## Ti4CrWGa4 [P4/m, #83]
TPSS results
density of states within about 0.4 eV of the Fermi level: 0.652 states/eV per atom
spin polarisation near the Fermi level: -17.67 %
largest spin moment on one atom: 2.998 μB

## V2CoPd [P4/mmm, #123], point defect Ag(Pd), sublattice concentration 1/8
HISS results
density of states within about 0.4 eV of the Fermi level: 0.607 states/eV per atom

## Sr2Rh4InAs3 [C222, #21], point defect Au(Rh) (site 2 of 3), sublattice concentration 1/12
hybrid DFT (HSE06) results
density of states within about 0.4 eV of the Fermi level: 0.430 states/eV per atom

## Ru6Al5P [Immm, #71]
r2SCAN+D3(BJ)-ATM results
density of states within about 0.4 eV of the Fermi level: 0.546 states/eV per atom

## Ta3B4 [Immm, #71], point defect In(Ta) (7-fold site), with 6.67% indium
r2SCAN+D3(BJ) results
density of states within about 0.4 eV of the Fermi level: 0.232 states/eV per atom

## Sc3In5 [Cmmm], Ga substituting for In (site 3 of 3), 1 in 20
r2SCAN+SOC results
density of states within about 0.4 eV of the Fermi level: 0.566 states/eV per atom

## CdO [Fm-3m, #225], point defect As(O), with 12.5% arsenic
DFT (PBEsol) results
density of states within about 0.4 eV of the Fermi level: 0.277 states/eV per atom

## YCu11Zn [P-1, #2], neutral point defect B(i), 26 atoms per supercell
DFT (r2SCAN) results
density of states within about 0.4 eV of the Fermi level: 0.391 states/eV per atom